Computed values

hydroxylated monoclinic HfO2(001), with 7.6 bridging OH per nm², surface Hf atom (bonded to 6 O, and to N of the adsorbate; 0.9 Å below the adsorbate-free surface's top heavy atom) beside the adsorbed product of the step O-H* + Ta(NtBu)(NEt2)3 → O-Ta(NtBu)(NEt2)2* + HNEt2, coverage 0.95 per nm² | r²SCAN ΔSCF on r²SCAN+rVV10 geometries (remark: its lab check passed, but had no case like this; the product may have lower forms; less sure for a transition metal in a compound) | Hf 4f7/2 chemical shift referenced to the substrate's own Hf 4f7/2 line -0.07 eV | initial-state component of the Hf 4f7/2 binding energy shift with respect to the substrate line -0.06 eV | final-state relaxation term in BE(Hf 4f7/2) − BE(substrate Hf 4f7/2) -0.01 eV